Simulation summary

We ran PBEsol on rescaled r²SCAN geometries on a pair of substitutional Al and P atoms on the Ru sublattice of elemental ruthenium (Ru) (space group P6$_{3}$/mmc) (2.95 Å pair in a 96-site cell, parent sites 2.71 Å apart, 3 host atoms common to both first shells) (remark: the same calculation in r2SCAN missed its lab check on indium's pairs in Cu and Ag; the interaction reaches far, so further shells and periodic images may matter; may not be converged with the k-mesh) and found that its binding energy E$_{b}$ (positive values indicate an attractive interaction) is 0.009 eV.
We ran binary-encounter-Bethe (BEB) theory on Hartree-Fock orbitals with an ωB97M-V threshold on gaseous SbH(NHMe)2 (name: hydridobis(methylamido)antimony) (remark: not checked against measurements) and found that its ⟨σ$_{ion}$ v⟩ for Maxwellian electrons at kT_e = 2 eV is 6.4e-16 m³/s, its ⟨σ$_{ion}$ v⟩ for Maxwellian electrons at kT_e = 3 eV is 4.3e-15 m³/s and its ⟨σ$_{ion}$ v⟩ for Maxwellian electrons at kT_e = 5 eV is 2.4e-14 m³/s.
We ran RPBE-D3//r²SCAN+rVV10 on CF$_{2}$ on H-terminated 4H-SiC(000$\bar{1}$), all top-layer C dangling bonds capped by H (molecularly adsorbed at 1.02 per nm²) (remark: not checked against measurements; at best metastable, as a reacted form is lower in r2SCAN+rVV10) and found that its adsorption energy (negative if bound) is -0.13 eV.
When the etch step (*N)SiF3 + HCl(g) → *NH + SiClF3(g) (HCl breaking the last Si-N back bond; once the site has reacted with 2 HF) on amorphous Si3N4 with 4.3 NH2 and 4.3 NH per nm² (at the Si that starts bonded to F at 1.57, F at 1.58, F at 1.59 and N at 1.68 Å, whose 1.68 Å bond breaks, 1.16 nm² cell) is calculated with r²SCAN+rVV10 (remark: its edge-sharing tetrahedra may be unusually reactive; one patch of a glass that a learned potential made; one site of one small amorphous model; the reference surface relaxed to a lower form; the surface is metastable, as it has a lower form), the r(N–H) (newly formed bond, product) is 1.02 Å.
When a free-standing (100) nanofilm (thickness 0.73 nm) of intermetallic PtAl (space group P2$_{1}$3) (ordered adsorption of 4.2 Cl atoms per nm² on the upper surface of a film 6 atomic layers thick, both surfaces ending in Al/Pt and cut 0.92 Å above the next Al/Pt layer, current flow at 300 K along the in-plane <100> direction that conducts better) is calculated with r²SCAN (remark: not checked against measurements), the ballistic electrical conductance per unit transverse length is 3.58 G₀/nm, the specific ballistic conductance G$_{b}$/A is 0.379 ×10¹⁵ S/m², the ballistic conductance per unit area relative to bulk is 1.87, the conductivity relative to bulk at the same constant relaxation time is 1.71 and the ballistic conductance relative to the clean film along the same crystal direction is 0.814.
We ran rev-vdW-DF2 on atomic hydrogen adsorbed on the Si-terminated (10$\bar{1}$2) surface of TaSi$_{2}$ with 5.2 preadsorbed chlorine atoms per nm² (1.53 nm² surface supercell) (remark: this method missed its lab check on clean surfaces) and found that its ΔE$_{f}$ (vs. H$_{2}$(g)) is -0.24 eV and its E$_{ads}$ − E$_{ads}$(clean surface), positive if weaker is 0.12 eV.
When an O atom (bonded to 3 In and 1 Zn; 3.37 Å from the defect) at an O vacancy holding one H (charge +1; as H on metal; the missing O was bonded to 1 In, 1 Ga and 1 Zn; nearest metals Ga at 1.8 Å, Zn at 2.0 Å, In at 2.2 Å, In at 3.3 Å and In at 3.7 Å) in amorphous In-Ga-Zn-O (In:Ga:Zn = 10:1:1) is calculated with r²SCAN (remark: such values missed their lab check; a learned potential made the glass; the structure isn't a minimum in HSE06), the oxygen-17 quadrupolar coupling C_Q is 2.24 MHz and the quadrupolar asymmetry parameter η$_{Q}$ is 0.31.
We ran r²SCAN on Ca migration by the vacancy mechanism in Nb4N3 (space group I4/mmm) (on Nb's site, paired with a vacancy of Nb, rich limits set by the pure elements or spontaneous vacancies, ignoring other compounds) (remark: this method missed its lab check; diffusion in real samples may be far faster) and found that its Q with thermal equilibrium vacancies (Nb-rich limit) is 5.10 eV and its Q with thermal equilibrium vacancies (N-rich limit) is 3.47 eV.
When SiCl$_{3}$F adsorbed on the Si-terminated HfSi(210) surface (b < c < a) is calculated with rev-vdW-DF2 (remark: this method missed its lab check), the adsorption energy E$_{ads}$ (negative = bound) is -0.61 eV and the formation energy (gas-phase reference states: HF, SiH$_{4}$, HCl, H$_{2}$) is -4.24 eV.
When a free-standing Hf$_{0.5}$Zr$_{0.5}$O$_{2}$ slab (parent phase: polar orthorhombic Pca21, orientation: (011), cation layers: 8) (clean slab, biaxial strain of +1.5%, polar axis along c, alternating Hf/Zr layers) is calculated with LDA on r²SCAN+rVV10 geometries (remark: not checked against measurements; it may have no barrier to the lower form; only metastable), the electron potential energy in vacuum outside the positive polar surface minus that outside the negative one is -1.48 eV.
We ran HSE06-D3(BJ)//r²SCAN+rVV10 on the reaction O-InEt2* + NH3 → O-InEt(NH2)* + C2H6 (co-reactant's ligand exchange; following O-H* + InEt3 → O-InEt2* + C2H6; the grafted In is bonded to one O and one OH of the surface) on OH-terminated α-cristobalite SiO$_{2}$(101) with 4.9 OH nm⁻² as single silanols (1.63 nm² surface cell) and found that its vacuum-referenced LUMO level of the slab after the step and desorption of any gaseous product is -1.22 eV.
We ran PBEsol (partly with r²SCAN force constants) + T-matrix and Boltzmann transport on an interstitial Fe atom (Fe$_{i}$) in wurtzite zinc monoxide (charge state +3, 5 unpaired electrons, free-carrier scattering neglected, defect concentration 1 × 10²⁰ cm⁻³, directionally averaged) (remark: the same calculation in r2SCAN missed its lab check on dopants that give free carriers; the defect's scattering is probably a little low; leaves out scattering by the defect's spin or reorientation) and found that its κ$_{L}$ at 200 K is 28.9 W m⁻¹ K⁻¹, its κ$_{L}$ at 400 K is 16.9 W m⁻¹ K⁻¹ and its κ$_{L}$ at 600 K is 11.9 W m⁻¹ K⁻¹.
We ran ωB97M-V//r²SCAN+rVV10 on the ligand transfer F* + SnCl4 → Cl* + SnFCl3, which hands Cl to a top In atom (originally bonded to 6 F) on InF$_{3}$(01$\bar{1}$2) surface (surface unit cell of 1.17 nm²) (remark: r2SCAN+rVV10 missed its lab check on barriers; a higher saddle may lie on the way; a lower path may exist; a more strongly bound state lies off this path; the barrier may be largely the molecule's release from another site; the saddle may be that of another motion) and found that its effective barrier including desorption, defined as the largest rise from any state to a later state is 1.46 eV.
When the Mo-doped Σ7 (321)[$\bar{1}$11] symmetric tilt grain boundary of fcc Ir (substituted for Ir, areal solute concentration 1.21 atoms/nm²) is calculated with r²SCAN (remark: the solute's site lies off the boundary plane), the d$_{min}$(Mo-Ir) is 2.60 Å, the Bader charge q$_{B}$ of the Mo impurity is 1.23 e and the GB expansion along the plane normal, referenced to the clean GB is 0.00 Å.
We ran HISS on a Si dangling bond (backed by two C and one N) with Sb substituted for the Si, near the interface of nitrided SiO$_{2}$ on 4H-SiC(11$\bar{2}$0) (4H-SiC side, 0.7 Å from interface no. 2) (remark: one site in one model; not checked against measurements) and found that its passivation reaction energy (negative if exothermic) exchanging atoms with rhombohedral Sb and Si (Fermi level at mid-gap of 4H-SiC) is 0.43 eV.
When interstitial In near the interface of amorphous SiO2 on amorphous InGaZnO4 (model 2) (0.6 Å into the amorphous SiO2 from interface 1, bonded to 6 O at charge +3, bonded to 6 O at charge +1) is calculated with HSE06 (remark: one site in one model), the total spin magnetisation in charge state +3 is 0.00 μ_B, the shortest interatomic distance from the In atom to a bonded neighbour, O, charge state +3 is 2.080 Å and the atomic charge of In in the intrinsic atomic orbital basis, charge state +3 is 1.28 e.